Simulation summary

pentatungsten trisilicide (W₅Si₃) (I4/mcm), off-center substitutional C at the W site, crystallographic W site with multiplicity 4 and Wyckoff letter b / DFT (r2SCAN) (remark: not checked against measurements; may not be converged with the cell's size) / formation energy above that of the most favorable C site, at the W-rich extreme where the formation energy of a native defect falls to zero 1.12 eV / formation energy above that of the most favorable C site, at the Si-rich extreme where the formation energy of a native defect falls to zero 0.00 eV / defect formation energy relative to the lowest-energy C site, with chemical potentials halfway between their extremes 0.18 eV
clean (110) facet of W, bis(tert-butylimido)bis(dimethylamido)molybdenum adsorbed on a full inhibitor layer of 3-hexyne (bound by hexyne → C6H9* + ½ H2; 3.4 per nm²), surface cell area 1.48 nm², p = 10 Pa / transition-state theory on r2SCAN+rVV10 (remark: not checked against measurements; with estimated vibrations) / log10(equilibrium coverage) of the molecularly adsorbed species at 250 °C, as a fraction of sites and with reactions neglected -8.5
conversion of surface-bound BH₃ to surface-bound BH₂ and one H adatom on Rh(111) with acac preadsorbed at an areal density of 1.3 nm⁻², 1.57 nm² cell, acac: acetylacetonate / harmonic transition-state theory on RPBE//rev-vdW-DF2 (remark: any barrier to entering the layer is left out) / common logarithm of the reaction probability per surface collision from the gas phase at 300 °C, layer blocking not included 0.0
monoclinic ZrO2 (P21/c), C on O's site next to interstitial H, charge +3, at a 3-fold site of O, C1 symmetry, local vibrational mode: the highest of 5, mainly a stretch of C-H / PBEsol at r2SCAN's lattice / harm. freq. 2972 cm^-1
HfCl₄/α-cristobalite SiO₂(101), single-silanol density 4.9 nm⁻², coverage 0.61 × 10¹⁴ cm⁻², molecular state / HSE06-D3//r2SCAN+rVV10 (remark: the same calculation in r2SCAN+rVV10 missed its lab check) / Ead (negative values indicate attraction to the surface) -1.22 eV
a Ge dangling bond (backed by three Ge) near the interface of GeO2 on Ge(001), 0.9 Å into the Ge from interface 1, total charge +1, reaction: Ge-H + H on an anion → bare Ge + H2 / r2SCAN + transition-state theory with a kT/h prefactor (remark: one path at one site in one model; a lower spin state wasn't relaxed; not checked against measurements) / log10 kf (kf in s⁻¹, ZPE-corrected) at 125 °C -1.0 / log10 kf (kf in s⁻¹, ZPE-corrected) at 400 °C 4.9
5-layer stack of WSe2 in AbA BcB CbC AcA CbC stacking, atomic planes listed from the bottom, A/B/C for anions and a/b/c for cations / rev-vdW-DF2 (remark: not checked against measurements) / interlayer distance between the facing atomic planes of layers 1 and 2 from the bottom 3.185 angstrom / interlayer distance between the facing atomic planes of layers 2 and 3 from the bottom 3.177 angstrom / interlayer distance between the facing atomic planes of layers 3 and 4 from the bottom 3.187 angstrom / interlayer distance between the facing atomic planes of layers 4 and 5 from the bottom 3.187 angstrom
isolated neutral Co–Tc atom pair, most stable electronic state found, E = 0 for the dissociated atoms / scalar-relativistic LDA (remark: not checked against measurements) / interatomic potential at 0.6 Å 993.9 eV / interatomic potential at 0.7 Å 530.3 eV / interatomic potential at 0.8 Å 294.4 eV / interatomic potential at 0.9 Å 169.3 eV / interatomic potential at 1 Å 98.56 eV / interatomic potential at 1.1 Å 56.40 eV
the reaction SiBr2Cl* → SiBrCl* + Br* on Si-terminated NbSi2(10-12) / harmonic transition-state theory on rev-vdW-DF2 (remark: this method missed its lab check on barriers) / log10(kf/s⁻¹) at 200 °C 11.0 / log10(kf/s⁻¹) at 300 °C 11.3 / log10(kf/s⁻¹) at 400 °C 11.5 / log₁₀(k_−1/s⁻¹), reverse step, per site with θ = 1 for each reacting adsorbate, T = 300 °C 7.6
Mg at the Rh(111)/TiN(111) coincidence interface with Ti-terminated TiN, lowest-energy site, one solute atom per 1.00 nm², 16:13 surface unit cell match, twist angle 13.9°, TiN strain -0.4% and -0.4% / DFT (r2SCAN) (remark: an idealized interface, with no sites tried inside the TiN) / shortest Mg-Rh distance from the solute 2.68 angstrom / q_Bader of the Mg solute 1.61 e / Hirshfeld spin moment of the Mg solute 0.00 μ_B / Voronoi cell volume of the Mg solute 14.3 Å^3
Heusler AlHfNi₂ (Fm3̄m), J ∥ [101̄] on (111), single crystal, Fuchs-Sondheimer-type diffuse surfaces with p = 0 / r2SCAN + a Boltzmann size-effect model (remark: not checked against measurements; its bulk resistivity comes from a calculation that missed its lab check) / resistivity of a 5 nm wide square wire at 295 K 60.5 μΩ-cm / resistivity of a 10 nm wide square wire at 295 K 49.1 μΩ-cm / resistivity of a 20 nm wide square wire at 295 K 43.6 μΩ-cm
bare C54-phase TiSi₂(001), tetrakis(dimethylamido)hafnium adsorbed on a full inhibitor layer of trimethoxy(propyl)silane (bound by Si(nPr)(OMe)3 → SiC5H13O2* + CH3O*; 1.3 per nm²), less one molecule per cell,, 1.57 nm² supercell / r2SCAN+rVV10 (remark: not checked against measurements; the slab has a lower form) / E_ads of the molecule (negative = bound) -3.47 eV
gas-phase reaction NbH5 → NbH4 + H / ωB97M(2)//PBE0-D3(BJ) (remark: not checked against measurements) / bond dissociation energy at 298 K (as an enthalpy) 232.3 kJ/mol
oxidation of the Ge–Si linkage in the SiGe model compound GeF₃–SiH₃ with AcOOH in H2O, 3 more waters included explicitly, 1 mol dm⁻³ etchant, oxidation proceeds stepwise / ωB97M-V/SMD//B3LYP-D4 (remark: this method missed its lab check; the change with temperature is unreliable; ωB97M-V's barriers for Ge and SiGe are far above those from measured etch rates) / Gibbs free energy barrier at 80 °C (largest rise from the reactants or any preceding minimum) 78.0 kJ/mol / log10 of the Eyring rate constant per bond (s⁻¹) at 80 °C and 1 M etchant 1.3
vacancy-compensated Gd-doped Hf₀.₅Zr₀.₅O₂ in the antipolar Pbca structure, 6.25% Gd on cation sites, 1.56% V_O on O sites, zero stress, one Hf₁₅Zr₁₅Gd₂O₆₃ special quasirandom structure (SQS) / HSE06 on r2SCAN+rVV10 geometries (remark: not checked against measurements; 4f levels left out) / highest occupied level relative to that of the polar Pca2_1 phase, aligned at the anions -0.09 eV / conduction-band-minimum shift from the polar Pca21 phase's value, anion-aligned 0.06 eV
Si₃₂P₄O₇₄ model of phosphosilicate glass with one phosphorus atom per eight silicon atoms, one NH3 molecule, TS geometry, bottleneck site of one supercell, within a ring formed by 7 Si, 2 P and 9 O atoms, centred 2.32 Å from the closest atom of the undistorted network, shortest contact H···O = 2.05 Å / r2SCAN+rVV10 (remark: the glass is a bond-switching model) / net molecular charge (Bader) 0.04 e / bond length (maximum over the molecule's bonds) 1.020 angstrom / maximum atomic displacement of the glass 0.49 angstrom / strain energy E_strain of the host glass 0.50 eV
amorphous Al2O3 with 7.2 OH per nm², reaction [C6H13S]* + MoO2Cl2 → Cl* + [C6H13S]MoO2Cl at a full inhibitor layer of hexanethiol (bound by HexSH + OH* → C6H13S* + H2O; 4.5 per nm²), 1.11 nm² cell, gas at 10 Pa / transition-state theory on r2SCAN+rVV10 (remark: not checked against measurements; from a constrained structure, not a true saddle; one patch of a glass that a learned potential made; the slab has a lower form; with estimated vibrations) / Arrhenius activation energy for reaction from the adsorbed state (400 °C) 0.46 eV / base-10 logarithm of the Arrhenius A factor for reaction from the adsorbed precursor state in s⁻¹ at 400 °C 13.2 / log10 of the rate constant from the adsorbed state in s⁻¹ at 400 °C 9.8 / common logarithm of the rate coefficient for the reverse process (per second) at 400 °C 10.2 / log10 γ (γ = reaction probability per collision) at 400 °C -4.7
gas-phase dissociative ionization e⁻ + GaBr3(SMe2) → GaBr3⁺ + Me2S + 2 e⁻ / PBE0-D3(BJ)//ωB97X-D3(BJ) (remark: not checked against measurements) / thermochemical reaction threshold ΔE(0 K) 11.38 eV
subsurface C_i in RuAl(100) (Al termination), 1.4 × 10¹⁴ C atoms/cm², most stable position down to a depth of 2.15 Å / RPBE on rescaled rev-vdW-DF2 geometries (remark: the same calculation in rev-vdW-DF2 missed its lab check on pure metals) / absorption energy E_abs (C from gaseous CH₄ minus 2 H₂, negative values exothermic) 3.41 eV / ΔE relative to on-surface C 0.61 eV
anatase TiO2 with 1 Nd for Ti and 1 Ta for Ti in 8 formula units, lowest arrangement found, stress-free, space group P1, the ideal anatase cell's axes a ≤ b / DFT (LDA) (remark: the same calculation in r2SCAN+rVV10 missed its lab check; the cell is polar, so this may be a frozen ferroelectric's response) / polar soft-mode frequency ωSM along a 245 cm^-1 / frequency of the b-polarised soft phonon 76 cm^-1 / frequency of the c-polarised soft phonon 366 cm^-1 / soft-mode fraction of the ionic dielectric constant along a 0.11 / b-axis soft-mode contribution normalized to the b-axis ionic dielectric constant 0.47 / fractional soft-mode contribution to ε_ion along c 0.21
bare RuO₂(110) slab, reaction aniline → NHPh* + H* (by N-H scission), surface cell area 1.18 nm², p = 10 Pa / transition-state theory on optB88-vdW//r2SCAN+rVV10 (remark: r2SCAN+rVV10 missed its lab check on sticking probabilities; its electronic state is in doubt; r2SCAN+rVV10's magnetism here may be an artefact) / log10 of the rate constant from the adsorbed state in s⁻¹ at 250 °C 10.6
HfF₄(100) with one added HfF₄ unit, reaction Hf* + 4 F* + SiH4(g) → HfHF3(g) + SiH3F(g) at the added Hf atom (originally bonded to 6 F), 1.52 nm² surface cell / rev-vdW-DF2//r2SCAN+rVV10 (remark: r2SCAN+rVV10 missed its lab check on which materials etch) / ΔE_overall per atom removed 2.37 eV
Yb-doped tetragonal (P42/nmc) ZrO₂ with Yb on 18.8% of cation sites and compensating vacancies on 4.69% of O sites, zero stress, one Zr₂₆Yb₆O₆₁ special quasirandom structure (SQS) / r2SCAN+rVV10 (remark: this method missed its lab check; the polar phase is strongly distorted; nearer to cubic than to tetragonal) / energy relative to the polar orthorhombic Pca2_1 phase -67.7 meV per formula unit
an isolated pair of neutral Sc and Rb atoms, lowest electronic state found, spin-unrestricted / scalar-relativistic r2SCAN / S² expectation value at an internuclear distance of 2 Å 2.02 / S² expectation value at an internuclear distance of 2.2 Å 2.03 / S² expectation value at an internuclear distance of 2.4 Å 2.06 / S² expectation value at an internuclear distance of 2.6 Å 2.11 / S² expectation value at an internuclear distance of 2.8 Å 2.14 / S² expectation value at an internuclear distance of 3 Å 2.17